{"formula": "cesium tetrabromozincate", "sg": "Pnma", "xc": "r²SCAN+rVV10", "phonon cutoff frequency [cm-1]": 237, "highest Γ-point LO phonon wavenumber [cm-1]": 235, "centroid of the phonon DOS [cm-1]": 87, "Debye temperature from the mean phonon frequency [K]": 167, "largest phonon DOS gap [cm-1]": 68, "ZPE [meV atom⁻¹]": 16.2}
{"formula": "Sr2MgSbAs", "sg": "Cmc21", "xc": "HSE06 + SOC", "relaxation-time-normalized electrical conductivity of the undoped crystal parallel to the a axis at 900 K [×10¹⁸ per Ω m s]": 0.0031, "undoped electrical conductivity over relaxation time along the b axis at 900 K [×10¹⁸ per Ω m s]": 0.00042, "undoped electrical conductivity over relaxation time along the c axis at 900 K [×10¹⁸ per Ω m s]": 0.00089}
{"formula": "O7 Si2 Ti2", "sg": "C2/m", "xc": "r²SCAN+U", "shortest Si–O bond length [Å]": 1.61, "shortest Ti–O bond length [Å]": 2.06}
{"formula": "Ba3 I2 Se4", "sg": "C2/c", "xc": "r²SCAN+rVV10", "avg. on-site spring constant k of Ba [N/m]": 66, "avg. on-site spring constant k of Se [N/m]": 96, "avg. on-site spring constant k of I [N/m]": 32}
{"formula": "ordered Sr0.5Ca0.5P", "sg": "P-62m", "case": "holes in the valence band", "xc": "r²SCAN + SOC", "remark": "The undoped crystal's own electrons and holes change the coefficient by 10 μV/K or more up to 10¹⁹ per cm³ at 900 K, and the second set's often at heavier doping and lower temperature too. Those values hang on the gap, and on giving electrons and holes the same relaxation time. r2SCAN usually makes a gap too narrow. HSE06 gives these bands a gap of 1.11 eV", "thermopower S with 1e+18 carriers/cm³ at room temperature [μV/K]": 472, "thermopower S with 1e+19 carriers/cm³ at room temperature [μV/K]": 280, "thermopower S with 1e+20 carriers/cm³ at room temperature [μV/K]": 118, "thermopower S with 1e+21 carriers/cm³ at room temperature [μV/K]": 33}
{"formula": "Mg2ZnTeO6", "sg": "R3", "case": "electrons", "xc": "r²SCAN + SOC", "thermopower S with 1e+18 carriers/cm³ at room temperature [μV/K]": -370, "thermopower S with 1e+19 carriers/cm³ at room temperature [μV/K]": -183, "thermopower S with 1e+20 carriers/cm³ at room temperature [μV/K]": -54}
{"formula": "Cu1 In1 Pt2", "sg": "P4/mmm", "xc": "PBEsol + SOC", "room-temperature resistivity [μΩ-cm]": 8.4}
{"formula": "bismuth telluroiodide", "sg": "P3m1", "xc": "r²SCAN+rVV10", "average phonon frequency of the Bi atoms [cm-1]": 74, "average phonon frequency of the Te atoms [cm-1]": 96, "average phonon frequency of the I atoms [cm-1]": 71}